Simulation summary

compound, case, functional, remark, electric quadrupole coupling constant C_Q of the O-17 nucleus [MHz]
amorphous InGaZnO4 with a low mass density of 4.75 g cm⁻³, "O atom (bonded to 1 In and 3 Zn at 1.98 to 2.07 Å), defect-free, quenched sample 5", r²SCAN with semicore states, such values missed their lab check; a learned potential made the glass, 2.94